Calculations on RuAl(110) on HfSiO4(100) (zircon structure) with r²SCAN+rVV10 (remark: this method failed its lab check) yield a work of separation (WoS) of 1.00 J m-2, a work of adhesion (limited to the metal's work of cohesion) of 1.00 J m-2 and an angle of contact of 129 deg.
With r²SCAN+rVV10, we obtain for orthorhombic iridium monosilicide (011) on a cubic strontium oxide (100) substrate (remark: this method failed a lab check: work of separation) a work of interfacial separation of 1.81 J m-2.
With r²SCAN+rVV10, we obtain for cubic hafnium carbide (100) on a tetragonal PZT 50/50 (100) [perovskite (110)] substrate (remark: this method failed a lab check: work of separation) a work of interfacial separation of 1.46 J m-2.
Calculations on P-421m BaSe3(001) on Pm-3m LaAlO3(100) with r²SCAN+rVV10 yield a work of interfacial separation of 1.17 J m-2, a shortest interatomic distance across the interface of 2.62 Å and a dipole-induced potential shift at the interface of 2.97 eV.
Calculations on orthorhombic Sr2PdO3(001) on an α-SeO2(100) substrate with r²SCAN+rVV10 yield a work of interfacial separation of 0.57 J m-2, a shortest interatomic distance across the interface of 2.57 Å and a dipole-induced potential shift at the interface of -3.60 eV.
With r²SCAN+rVV10, we obtain for an indium(101) coating on cadmium fluoride (111) (remark: this method failed a lab check: a work of adhesion's change between two substrates) a work of separation (WoS) of 0.54 J m-2, a work of adhesion (limited to the metal's work of cohesion) of 0.54 J m-2 and an angle of contact of 88 deg.
With r²SCAN+rVV10, we obtain for tetragonal CoPt(001) on a hexagonal tungsten mononitride (10-12) substrate a work of interfacial separation of 5.30 J m-2, a shortest interatomic distance across the interface of 2.41 Å and a work function difference (CoPt minus WN) of 0.24 eV.
With r²SCAN+rVV10, we obtain for P63/mmc ZrNi3(10-11) on C2/c GdNbO4(110) (remark: this method failed a lab check: work of separation) a work of interfacial separation of 2.16 J m-2.
Calculations on trigonal IrGe4(10-11) on a cubic gallium nitride (110) substrate with r²SCAN+rVV10 (remark: this method failed a lab check: work of separation) yield a work of interfacial separation of 1.82 J m-2.
With r²SCAN+rVV10, we obtain for orthorhombic lanthanum rhodate (001) on a cubic aluminum arsenide (110) substrate a work of interfacial separation of 2.50 J m-2, a shortest interatomic distance across the interface of 1.81 Å and a dipole-induced potential shift at the interface of -1.11 eV.
Calculations on trigonal SrMg2N2(0001) on a hexagonal CaTa4O11(11-20) substrate with r²SCAN+rVV10 yield a work of interfacial separation of 2.13 J m-2, a shortest interatomic distance across the interface of 1.93 Å and a dipole-induced potential shift at the interface of -3.22 eV.
With r²SCAN+rVV10, we obtain for P-6m2 WC(10-10) on F-43m CdSe(100) (remark: this method failed a lab check: work of separation) a work of interfacial separation of 1.20 J m-2.
Calculations on cubic erbium antimonide (100) on a cubic ZrRu(100) substrate with r²SCAN+rVV10 yield a work of interfacial separation of 2.87 J m-2, a shortest interatomic distance across the interface of 2.60 Å and a work function difference (ErSb minus ZrRu) of 0.15 eV.
Calculations on orthorhombic antimony selenide (100) on an orthorhombic Sr3As4(110) substrate with r²SCAN+rVV10 yield a work of interfacial separation of 0.57 J m-2, a shortest interatomic distance across the interface of 2.63 Å and a dipole-induced potential shift at the interface of 0.71 eV.
With r²SCAN+rVV10, we obtain for Cmcm Zr3AlN(010) on Cmcm Sr2Ta2O7(010) (remark: this method failed a lab check: work of separation) a work of interfacial separation of 1.77 J m-2.
With r²SCAN+rVV10, we obtain for Fm-3m Au(100) on I41/amd ZrSiO4(110) (remark: this method failed a lab check: work of separation) a work of interfacial separation of 0.49 J m-2.
With r²SCAN+rVV10, we obtain for a Cu3Au(111) coating on ZrO2-terminated barium zirconate (001) (remark: this method failed a lab check: a work of adhesion's change between two substrates) a work of separation (WoS) of 1.12 J m-2, a work of adhesion (limited to the metal's work of cohesion) of 1.12 J m-2 and an angle of contact of 108 deg.
With r²SCAN+rVV10, we obtain for hexagonal manganese antimonide (10-10) on a cubic YMg(100) substrate a work of interfacial separation of 2.30 J m-2, a shortest interatomic distance across the interface of 2.88 Å and a work function difference (MnSb minus YMg) of 1.65 eV.
Calculations on In(101) on SrO(001) (rock salt structure) with r²SCAN+rVV10 (remark: this method failed a lab check: a work of adhesion's change between two substrates) yield a work of separation (WoS) of 0.72 J m-2, a work of adhesion (limited to the metal's work of cohesion) of 0.72 J m-2 and an angle of contact of 67 deg.
With r²SCAN+rVV10, we obtain for P6/mmm LaCu2(10-11) on I4/mmm In(101) a work of interfacial separation of 1.90 J m-2, a shortest interatomic distance across the interface of 2.59 Å and a work function difference (LaCu2 minus In) of -0.90 eV.
With r²SCAN+rVV10, we obtain for monoclinic Pt6Si5(001) on a cubic lithium chloride (100) substrate (remark: this method failed a lab check: work of separation) a work of interfacial separation of 0.39 J m-2.
Calculations on cubic niobium nitride (100) on a cubic gallium nitride (100) substrate with r²SCAN+rVV10 (remark: this method failed a lab check: work of separation) yield a work of interfacial separation of 4.13 J m-2.
Calculations on rhombohedral PdCoO2(01-12) on a monoclinic CuAl(11-2) substrate with r²SCAN+rVV10 yield a work of interfacial separation of 2.48 J m-2, a shortest interatomic distance across the interface of 1.82 Å and a work function difference (PdCoO2 minus CuAl) of 0.61 eV.
Calculations on NaCl-type thorium monoselenide (100) on a tetragonal tin dioxide (100) substrate with r²SCAN+rVV10 (remark: this method failed a lab check: work of separation) yield a work of interfacial separation of 2.97 J m-2.
With r²SCAN+rVV10, we obtain for Tl(0001) on ZnO(10−10) (wurtzite structure) (remark: this method failed a lab check: a work of adhesion's change between two substrates) a work of separation (WoS) of 0.79 J m-2 and a work of adhesion (limited to the metal's work of cohesion) of 0.79 J m-2.
Calculations on P63/mmc V2AlC(0001) on P63/mmc ZrNi3(0001) with r²SCAN+rVV10 yield a work of interfacial separation of 4.62 J m-2, a shortest interatomic distance across the interface of 2.31 Å and a work function difference (V2AlC minus ZrNi3) of 0.16 eV.
Calculations on cubic LiZn(110) on a hexagonal tantalum diboride (10-11) substrate with r²SCAN+rVV10 yield a work of interfacial separation of 2.28 J m-2, a shortest interatomic distance across the interface of 2.28 Å and a work function difference (LiZn minus TaB2) of -0.61 eV.
Calculations on oP10-CrB4(101) on a cubic LuPd(100) substrate with r²SCAN+rVV10 yield a work of interfacial separation of 3.34 J m-2, a shortest interatomic distance across the interface of 2.49 Å and a work function difference (CrB4 minus LuPd) of 1.65 eV.
With r²SCAN+rVV10, we obtain for cubic YMg(100) on a hexagonal tungsten mononitride (10-10) substrate a work of interfacial separation of 3.08 J m-2, a shortest interatomic distance across the interface of 2.15 Å and a work function difference (YMg minus WN) of -2.07 eV.
Calculations on cubic calcium fluoride (110) on an orthorhombic antiperovskite Ca3AsN(100) substrate with r²SCAN+rVV10 yield a work of interfacial separation of 1.35 J m-2, a shortest interatomic distance across the interface of 2.20 Å and a dipole-induced potential shift at the interface of 0.11 eV.
Calculations on I4/mmm NbGa3(001) on P63/mmc Ho(10-10) with r²SCAN+rVV10 yield a work of interfacial separation of 3.16 J m-2, a shortest interatomic distance across the interface of 2.76 Å and a work function difference (NbGa3 minus Ho) of 1.22 eV.
With r²SCAN+rVV10, we obtain for hexagonal Nb3Se4(10-10) on a cubic calcium telluride (100) substrate (remark: this method failed a lab check: work of separation) a work of interfacial separation of 0.77 J m-2.